With RPBE ΔSCF on r2SCAN+rVV10 geometries, we obtain for an F atom (bonded to 2 Mo of the surface) of reacted ClF3 (split into Cl (on Mo) and 3 × F (on Mo)) on (110) surface of molybdenum with a 2×1 superstructure of oxygen in threefold hollows at half-monolayer coverage (0.89 nm⁻² coverage) (remark: its lab check passed, but had no case like this; other products may be lower) a binding energy of the F 1s photoemission line (zero at the Fermi level, calibrated using one measured line) of 684.10 eV. Calculations on a C atom (bonded to H and 2 C, and to Ru of the surface; one of 4 alike) of intact adsorbed CpH on clean Ru(0001) (0.99 nm⁻² coverage) with r2SCAN ΔSCF on r2SCAN+rVV10 geometries (remark: its lab check passed, but had no case like this) yield a binding energy of the C 1s photoemission line (zero at the Fermi level, calibrated using one measured line) of 283.99 eV. With PBEsol, we obtain for BeSe (F-43m) (under (111)[-1-12] shear, all other stress components relaxed) (remark: the same calculation in r2SCAN missed its lab check) a τ_ideal (true shear stress, first peak) of 14.3 GPa. Calculations on the etch step (*Ge)SiCl3 + Cl(g) → *Ge• + SiCl4(g) (Cl• breaking the last Si-Ge back bond, from the Si side; once the site has reacted with 2 Cl2) on Si0.5Ge0.5(100)-(2×1), with one Cl on each dimer atom (at a site where one Si atom starts bonded to Cl at 2.07, Cl at 2.07, Cl at 2.09, Cl at 2.68, Ge at 2.55 Å, 1.22 nm² cell) with RPBE//r2SCAN+rVV10 (remark: r2SCAN+rVV10 missed its lab check on barriers; includes the strain of a crowded layer; one random arrangement of the alloy; other bonds change too; semilocal DFT tends to lower or remove radicals' barriers) yield an Ea,rev (from the adsorbed products) of 5.93 eV.